DFT results

Task: estimate the r²SCAN result for Ag6Mg6Y in Immm, #71.
Answer: electronic density of states at the Fermi level N(E_F) 0.44 per eV per atom

Task: estimate the r2SCAN+U result for Ba4ScPu3O12 in C2/m.
Answer: net spin moment 0.00 Bohr magnetons per atom

Q: What does r²SCAN give for Sr2Ir4ZnGa3 in P-4m2?
A: The partial DOS of Sr 4d states at E_F per eV and Sr atom is 0.19, the partial DOS of Ir 5d states at E_F per eV and Ir atom is 0.36, the partial DOS of Zn 3d states at E_F per eV and Zn atom is 0.011, the partial DOS of Ga 4s states at E_F per eV and Ga atom is 0.056 and the partial DOS of Ga 4p states at E_F per eV and Ga atom is 0.31.

Q: What does r²SCAN give for MnMoTi3 in Cmcm, #63?
A: The average partial charge on titanium by Bader partitioning is 0.83 e, the average partial charge on molybdenum by Bader partitioning is -1.60 e and the average partial charge on manganese by Bader partitioning is -0.88 e.

Task: estimate the r²SCAN result for GaZn2Mg3 in P4/mmm, #123.
Answer: magnitude of e²qQ/h at the Ga site 6.17 MHz and Ga NQR frequency ν_NQR (highest line) 3.09 MHz

Task: estimate the r²SCAN result for Fe3MnZr2 in R-3m, #166 (remark: metallic, and in good metals electrons carry most of the heat).
Answer: bulk modulus divided by modulus of rigidity 1.62, longitudinal wave velocity 5.73 km s⁻¹, shear wave velocity 3.33 km s⁻¹, average elastic wave velocity v_m 3.70 km s⁻¹, Θ_D 445 K and minimum lattice thermal conductivity 1.1 W/(m·K)

Task: estimate the r²SCAN result for Ru5Ta2B2As in P4/mbm, #127.
Answer: ħω_p 3.35 eV, root-mean-square Fermi velocity 4.49 ×10⁵ m/s, ρ_0 × λ 21.1 ×10⁻¹⁶ Ω m², lowest Drude plasma frequency 2.18 eV, largest intraband plasma frequency 4.92 eV and ρλ product along the best axis 10.3 ×10⁻¹⁶ Ω m²

Q: What does r²SCAN give for PbGdF5 in C2/c?
A: The calculated band gap is 5.57 eV.

Q: What does r²SCAN give for CrBaTeO6 in C2, #5?
A: The formation enthalpy is -2.05 eV per atom.

Task: estimate the r²SCAN result for GaInSc4N2 in P-6m2, #187.
Answer: minimum scandium–nitrogen bond distance d_min 2.22 Å, minimum scandium–gallium bond distance d_min 2.93 Å and minimum scandium–indium bond distance d_min 3.14 Å

Q: What does r²SCAN give for CaB2S4 in R-3, #148?
A: The band-gap shift per unit pressure is -101 meV/GPa, the calculated band gap volume deformation potential is 2.76 eV, the calculated direct-gap volume deformation potential a_V is 2.76 eV and the bulk modulus is 27.2 GPa.

Task: estimate the r²SCAN result for Co4Y2Ge3P in P4mm, #99.
Answer: partial DOS of Y 4d states at E_F per eV and Y atom 0.44, partial DOS of Co 3d states at E_F per eV and Co atom 0.64, partial DOS of Ge 4s states at E_F per eV and Ge atom 0.022, partial DOS of Ge 4p states at E_F per eV and Ge atom 0.19 and partial DOS of P 3p states at E_F per eV and P atom 0.15

Task: estimate the r2SCAN+rVV10 result for Hf3MnSe8 in R-3m, #166.
Answer: magnetic polarization J 0.12 T and P(E_F) 51 %

Task: estimate the HSE06 result for VNiTe in P-3m1, #164.
Answer: calculated direct band gap 0.29 eV

Q: What does r²SCAN give for AlMoV2 in P4/mmm, #123?
A: The ħω_p is 3.54 eV, the root-mean-square Fermi velocity is 3.11 ×10⁵ m/s, the ρ_0 × λ is 14.0 ×10⁻¹⁶ Ω m², the lowest Drude plasma frequency is 3.20 eV, the largest intraband plasma frequency is 4.13 eV and the ρλ product along the best axis is 11.4 ×10⁻¹⁶ Ω m².

Task: estimate the r2SCAN+rVV10 result for C15H15BrN2O3 in P-1, #2.
Answer: conduction-band effective mass at 4° to the b direction 5.3 m_e, effective electron mass at 3° to the a* axis 11 m_e and m_e* at 4° from the ab-plane normal 32 m_e

Task: estimate the r²SCAN result for Ga3Cu in Immm, #71.
Answer: average volume per atom 16.6 Å^3/atom

Q: What does HSE06 give for hexagonal rubidium nickel fluoride?
A: The calculated direct band gap is 6.23 eV.

Task: estimate the r²SCAN result for Nb2ZrSi2 in P4/mbm, #127.
Answer: partial DOS of Zr 4d states at E_F per eV and Zr atom 0.36, partial DOS of Nb 4d states at E_F per eV and Nb atom 0.37 and partial DOS of Si 3p states at E_F per eV and Si atom 0.046

Q: What does r²SCAN give for Hf2AgS4 in Fd-3m, #227?
A: The average volume per atom is 21.5 Å^3/atom.

Q: What does r2SCAN+U+rVV10 give for NpMnTlBr6 in P-31c, #163?
A: The net spin moment is 0.00 Bohr magnetons per atom.

Q: What does r²SCAN give for SrGa in Cmcm?
A: The absorption cross section per unit volume of a small sphere in water from 400 to 700 nm is 24 μm²/μm³ and the absorption cross section per unit volume of a small sphere in water from 700 to 1350 nm is 7.5 μm²/μm³.

Q: What does r²SCAN give for Ba6AgIn5 in Cmmm?
A: The minimum barium–indium bond distance d_min is 3.57 Å and the minimum barium–silver bond distance d_min is 3.60 Å.

Task: estimate the r²SCAN result for SnMnCuSe4 in Imma, #74 (remark: metallic, and in good metals electrons carry most of the heat).
Answer: bulk modulus divided by modulus of rigidity 2.67, longitudinal wave velocity 4.16 km s⁻¹, shear wave velocity 2.08 km s⁻¹, average elastic wave velocity v_m 2.33 km s⁻¹, Θ_D 246 K and minimum lattice thermal conductivity 0.58 W/(m·K)